Simulation summary

Crystal & Case & Method & Remark & Result \\
\hline
H interstitial in amorphous In-Hf-Zn-O (In:Hf:Zn = 3:1:2) & N = 145 atoms, sample 6 & r²SCAN & a learned potential made the glass; not checked against measurements & mean energy over all O sites, relative to the most stable form found (charge +1) 1.20 eV; standard deviation of the energy over all O sites (charge +1) 0.43 eV \\
(111) face of germanium with one hydrogen atom chemisorbed on each outermost atom & band of the bend of GeH bonded to three Ge (8 modes per cell) at the reacting site after the step Ge-H* + SiMe3(NMe2) → Ge-SiMe3* + HNMe2, 1.2 nm² supercell & r2SCAN+rVV10 & not checked against measurements; the product may have lower forms & infrared intensity (per cell, field normal to the surface) 1.0 km/mol \\